Computed values

* TiI4 on clean Si(100)-p(2×2) with buckled dimers, coverage 0.85 per nm², intact: ωB97M-V//r2SCAN+rVV10 (remark: the same calculation in r2SCAN+rVV10 missed its lab check; at best metastable, as a reacted form is lower in r2SCAN+rVV10) adsorption energy (negative if bound) -3.59 eV
* adsorbed C2H6 on TMS-capped α-cristobalite SiO2(101), 2.4 O-TMS/nm² and 2.4 OH/nm², coverage 0.61 per nm², intact: r2SCAN+rVV10 in VASP (remark: not checked against measurements; one of several forms of this termination) adsorption energy (negative if bound) -0.32 eV
* BuOH adsorbed on amorphous HfO2 with 6.7 OH per nm², coverage 0.84 per nm², intact: ωB97M-V//r2SCAN+rVV10 (remark: not checked against measurements; one small patch, and a learned potential made the glass) adsorption energy (negative if bound) -1.46 eV
* H2S adsorbed on TiN(111), with a full layer of NH in the places of the next N, coverage 1.08 per nm², intact: r2SCAN+rVV10 (remark: not checked against measurements; an idealized termination) adsorption energy (negative if bound) -0.26 eV
* N2O adsorbed on hydroxylated α-Al2O3(0001), with 15.3 bridging OH per nm², coverage 0.73 per nm², intact: ωB97M-V//r2SCAN+rVV10 (remark: not checked against measurements) adsorption energy (negative if bound) -0.37 eV
* GaCl3 on the unhydroxylated clean wz-ZnO(10-10) surface, coverage 0.75 per nm², intact: r2SCAN+rVV10 (remark: not checked against measurements; counts from the monomer, though the vapour can be largely dimers) adsorption energy (negative if bound) -3.11 eV
* POF3 adsorbed on Ru(0001): rev-vdW-DF2 (remark: this method missed its lab check; some starts fell apart, so it may be short-lived) adsorption energy (negative if bound) -0.94 eV, formation energy (against H2O(g), PH3(g), HF(g) and H2(g)) -2.69 eV
* 1,3-dimethylimidazol-2-ylidene adsorbed on hydroxylated anatase TiO2(001), with 4.7 terminal OH per nm², coverage 0.78 per nm², intact: RPBE-D3//r2SCAN+rVV10 (remark: not checked against measurements; the real surface's reconstruction is left out; at best metastable, as a reacted form is lower in r2SCAN+rVV10) adsorption energy (negative if bound) -1.44 eV
* tricarbonyl(2,3-dimethylbutadiene)ruthenium adsorbed on bare monoclinic WO3(001), coverage 0.92 per nm², intact: ωB97M-V//r2SCAN+rVV10 (remark: not checked against measurements) adsorption energy (negative if bound) -1.03 eV
* β-Si3N4(0001) with 6.0 F and 6.0 NH per nm² and adsorbed Mo(CO)6, coverage 0.67 per nm², intact: rev-vdW-DF2//r2SCAN+rVV10 (remark: not checked against measurements) adsorption energy (negative if bound) -0.42 eV
* HI on clean Cu(111), coverage 1.14 per nm², intact: rev-vdW-DF2 (remark: the same calculation in r2SCAN+rVV10 missed its lab check; at best metastable, as a reacted form is lower in r2SCAN+rVV10) adsorption energy (negative if bound) -0.33 eV
* SiH4 on mono-H-terminated Ge(100)-(2×1), both dimer atoms carrying one H each, coverage 0.78 per nm², intact: rev-vdW-DF2//r2SCAN+rVV10 (remark: not checked against measurements) adsorption energy (negative if bound) -0.20 eV
* OH on 1L h-BN, free-standing, coverage 0.74 per nm², intact: rev-vdW-DF2//r2SCAN+rVV10 (remark: not checked against measurements) adsorption energy (negative if bound) -0.78 eV
* MoCl3 adsorbed on Si-terminated tetragonal MoSi2(112): r2SCAN+rVV10//rev-vdW-DF2 (remark: the same calculation in rev-vdW-DF2 missed its lab check; some starts fell apart, so it may be short-lived) adsorption energy (negative if bound) -4.80 eV, formation energy (against Mo(s), HCl(g) and H2(g)) -4.11 eV
* EtSH adsorbed on Si0.5Ge0.5(100)-(2×1), with one H on each dimer atom, coverage 0.82 per nm², intact: RPA@PBEsol//r2SCAN+rVV10 (remark: not checked against measurements; one random arrangement of the alloy) adsorption energy (negative if bound) -0.23 eV
* N2H4 adsorbed on the Mo(110) surface precovered with 10.7 × 10^14 F atoms/cm², 1.12 nm² cell: r2SCAN+rVV10//rev-vdW-DF2 (remark: the same calculation in rev-vdW-DF2 missed its lab check on clean surfaces; the layer has a lower arrangement that the search missed) adsorption energy (negative if bound) -2.16 eV, change in adsorption energy from the clean surface (positive if weaker) -0.28 eV
* H2 adsorbed on the Ir(111) surface precovered with 13.6 × 10^14 F atoms/cm², 1.03 nm² cell: RPBE//rev-vdW-DF2 (remark: the same calculation in rev-vdW-DF2 missed its lab check on clean surfaces) adsorption energy (negative if bound) -0.48 eV
* CH3CH2I/Co(0001): optB88-vdW//rev-vdW-DF2 (remark: the same calculation in rev-vdW-DF2 missed its lab check) adsorption energy (negative if bound) -1.07 eV, formation energy (against CH4(g), HI(g) and H2(g)) 0.14 eV
* SiH3Cl(ads) on NiSi(111) (Ni/Si-terminated, precovered with Cp at 1.9 × 10¹⁴ cm⁻²), 1.54 nm² cell: RPBE//rev-vdW-DF2 (remark: the same calculation in rev-vdW-DF2 missed its lab check on clean surfaces; an adsorbed state may be short-lived) adsorption energy (negative if bound) 0.09 eV
* GaMe3 adsorbed on fluorinated monoclinic ZrO2(-111), with 18.0 F per nm², coverage 0.75 per nm², intact: rev-vdW-DF2//r2SCAN+rVV10 (remark: not checked against measurements; the surface is metastable, as it has a lower form; a bond of the surface opens) adsorption energy (negative if bound) -0.65 eV
* atomic H/Ti(0001), clean surface, coverage 0.84 per nm²: RPBE (remark: the same calculation in r2SCAN+rVV10 missed its lab check; the slab's magnetism is unchecked) adsorption energy (negative if bound) -3.27 eV, adsorption energy (against half a free H2 molecule) -0.98 eV